DFT results

reaction SiH3CH3* → CH3* + SiH3* on Ru/Si-terminated CsCl-type RuSi(110) precovered with 7.2 Cl per nm², slab area 0.97 × 10⁻¹⁴ cm² per cell; harmonic transition-state theory on optB88-vdW//rev-vdW-DF2 (remark: the same calculation in rev-vdW-DF2 missed its lab check on clean surfaces' barriers; the barrier may be too high, as the path starts above the reactants' lowest state; the surface itself rearranges; the layer rearranges into a higher form than its reference, and a lower one may exist); log10 of the reactive sticking probability at 300 °C, assuming no blocking by the layer: -10.5
ferroelectric orthorhombic HfO2, La–Y complex (LaHf–YHf), charge -1, spin 1/2, about C1 symmetry, nucleus: La with 8 O at 2.29 to 3.08 Å, part of the defect, 2.29 Å from the atom with the most spin; hybrid DFT (HSE06) (remark: this charge is never the stable one; the electron may be partly the host's own); ∫(ρ↑ − ρ↓) dV over the atom's Voronoi cell: 0.035 electrons; s-orbital spin population in the atom's PAW sphere: 0.004 electrons; local p-channel spin population (PAW-sphere projection): 0.022 electrons; Nd↑ − Nd↓ in the atom's PAW sphere: 0.007 electrons; f-orbital spin population in the atom's PAW sphere: 0.005 electrons
Sc–N bond scission in Sc(OH)F(H2O)-NHSc(OH)2(H2O), a molecular model of ScN, via acidic hydrolysis with H3O⁺ in water, reactants plus 3 explicit H2O, etchant conc. 1 M, hydrolysis route; ωB97M-V/C-PCM//B3LYP-D4 (remark: this method missed its lab check; the metal has fewer neighbors than in many solids, so may react far more easily than its film; the metal may hold too few waters; ωB97M-V's barriers on metals are below measured ones; forms with a further bridge, which can be much lower, were left out); Gibbs free energy barrier at 25 °C (largest rise from the reactants or any preceding minimum): 59.6 kJ mol⁻¹; log10 of the pseudo-first-order Eyring rate constant per bond in s⁻¹ at 25 °C and 1 mol/L etchant: 2.4
α-quartz SiO2, C–Li complex (C_O–Li_i), N↑ − N↓ equivalent to 1 μB at q = 0 and 0 μB at q = -1; DFT (r2SCAN) (remark: such barriers missed their lab check, and real ones can be far lower); classical e⁻ capture barrier (CCD curve crossing, q_initial = 0): 0.73 eV; Marcus barrier height for electron trapping at the defect with charge 0: 0.77 eV; Eb (Marcus), hole capture, q = -1: 1.16 eV